Calculated properties

According to DFT (r2SCAN), lithium palladium hydride (LiPdH3) (Pm-3m, no. 221) has a first-step weight loss due to H2 release of 0.87 %.

According to DFT (r2SCAN), LiBH3 (C2/m) has a first-step weight loss due to H2 release of 5.66 %.

According to DFT (r2SCAN), beryllium aluminum hydride (BeAlH5) (P21, no. 4) has a first-step weight loss due to H2 release of 7.37 %.

At the DFT (r2SCAN) level, barium aluminum hydride (BaAl2H8) (R-3m, no. 166) shows a first-step weight loss due to H2 release of 1.52 %.

According to DFT (r2SCAN), strontium nickel hydride (SrNiH3) (Pm-3m, no. 221) has a first-step weight loss due to H2 release of 0.68 %.

At the DFT (r2SCAN) level, Mg2Ni2H5 (P4/mmm) shows a first-step weight loss due to H2 release of 0.20 %.

According to DFT (r2SCAN), barium nickel hydride (BaNiH4) (Cmcm, no. 63) has a first-step weight loss due to H2 release of 0.50 %.

At the DFT (r2SCAN) level, lithium calcium hydride (LiCaH3) (R-3c, no. 167) shows a first-step weight loss due to H2 release of 2.01 %.

At the DFT (r2SCAN) level, Sr6Mg7H26 (C2/m) shows a first-step weight loss due to H2 release of 0.28 %.

According to DFT (r2SCAN), cesium indium hydride (CsInH4) (I41/amd, no. 141) has a first-step weight loss due to H2 release of 0.80 %.

According to DFT (r2SCAN), lithium iron aluminum hydride (LiFeAlH6) (R3, no. 146) has a first-step weight loss due to H2 release of 4.73 %.